We ran optB86b-vdW on r2SCAN geometries on the point defect Y(Hf) in hafnium diboride in P6/mmm (remark: not checked against measurements; may not be converged with the cell's size) and found that its dissolution energy of Y with elemental bulk Y and Hf as reference states is 1.12 eV.
We ran PBEsol on rescaled r2SCAN geometries on an extra Ar atom in amorphous Ti35Si22N43 (mean over cells, most stable site half filled in equilibrium with ideal Ar gas) (remark: not checked against measurements; a most stable site has a host atom moved to another place, and a lower one may have been missed; a learned potential made the glass) and found that its lg(p_gas/bar) at 25 °C is 38.2, its lg(p_gas/bar) at 100 °C is 31.8 and its lg(p_gas/bar) at 400 °C is 20.5.
When a Ga atom (with a share of the trapped electrons; neighbours O at 1.86, 1.89 and 1.91 Å; nearest metal Ga at 2.38 Å; 1.63 Å from the defect) at an O vacancy holding one H (charge -1; as H on metal; the missing O was bonded to 1 In and 2 Ga; nearest metals Ga at 1.4 Å, Ga at 1.6 Å, In at 2.4 Å, Ga at 2.8 Å and Ga at 3.4 Å) in amorphous indium-gallium oxide (1:5 In:Ga) is calculated with r2SCAN ΔSCF (remark: not checked against measurements; a learned potential made the glass; metals trap two of the electrons, and in HSE06 such forms are almost never as stable as charge +1; without the cell's charged background, about 0.2 eV higher per unit of positive charge), the Ga 2p BE shift vs. mean Ga BE of the defect-free film is -0.60 eV.
We ran HISS on P on C's site next to a vacancy of C in 4H-SiC in P63mc (on the hexagonal site of C and the hexagonal site of C, net spin 1 μB at charge 0 and 0 μB at charge -1) (remark: one charge is never the lowest (negative U); such values missed their lab check) and found that its free-to-bound emission linewidth at 0 K (hole capture in charge state -1) is 0.30 eV.